First-principles data

We ran OFR2 on tetragonal Y2InSn2 (P4/mbm, no. 127) (remark: doubtful: it includes the strain energy of another functional's geometry) and found that its enthalpy of formation is -0.6 eV atom⁻¹. We ran GGA-PBEsol on orthorhombic PbGe11O16 (C222, no. 21) and found that its m_e* is 0.47 m_0. When the hexagonal CrNi5(10-10) surface (P-62m, no. 189) (14.7 Å slab) is calculated with r²SCAN (remark: doubtful), the E_vac − E_F is 4.3 eV. We ran HSE06 on the tetragonal Sc4O5(001) surface (I4/m, no. 87) (6.5 Å slab) (remark: doubtful: it includes the strain energy of another functional's geometry) and found that its E_surf is 0.9 J/m². When tetragonal Pd4Ni (I4/m, no. 87) is calculated with optPBE-vdW, the magnetization M is 0.4 μB per atom. When Cd_{Al} (site 1 of 3) in monoclinic GaAl3Sb4 (Cc, no. 9) (site fraction 1/12) is calculated with LDA, the ΔE_sub is 0.9 eV. When Bi_{Sb} (4-fold site) in orthorhombic LaCu2Sb2 (Cmme, no. 67) (site fraction 1/12) is calculated with r²SCAN, the DOS within ~0.4 eV of E_F is 0.271 states/eV per atom. When tetragonal Ag5Se4 (I4/m, no. 87) is calculated with vdW-DF-C09 (remark: doubtful: it includes the strain energy of another functional's geometry), the enthalpy of formation is 0.2 eV atom⁻¹. We ran r²SCAN+D3(BJ) on triclinic WTiMo2Se7S (P1, no. 1) (far configuration) and found that its DOS within ~0.4 eV of E_F is 0.327 states/eV per atom. When As_{Sc}^{×} (next to 4 As and 2 Se) in tetragonal Sc2AsSe (P4/mmm, no. 123) (supercell of 32 atoms) is calculated with HSE06, the DOS within ~0.4 eV of E_F is 0.333 states/eV per atom. We ran PET-OMat-S (machine-learned potential) on Sn substituting for Al (site 1 of 3) in Sr2MgIn3Al4 (P-4m2) (1 in 16) and found that its ΔE_sub is 0.0 eV. We ran r²SCAN+D3(BJ) on Zr_{Hf}^{×} (site 3 of 4) in trigonal Hf4ZrSSe9 (P3m1, no. 156) (supercell of 45 atoms) and found that its mean outward displacement of first-shell atoms from the defect site is 0.019 Å and its largest displacement of a host atom is 0.019 Å.